Calculated properties

With PBEsol, we obtain for Cr5Ta4Ti (space group P4/mmm, No. 123) (remark: without LO-TO splitting) an ω_max(Γ) of 288 cm⁻¹.

With HSE06, we obtain for BiBaSbB2O7 (space group R3, No. 146) a computed direct band gap of 4.077 eV and a mh* (harmonic average over directions) of 1.160 m_e.